Crystal & Space group & Theory & Bulk modulus [GPa] \\
\hline
L12 YIn$_3$ & - & DFT-r2SCAN & 60 \\
monoclinic RbTlBr$_4$ & P2$_1$/c & DFT-PBEsol & 14 \\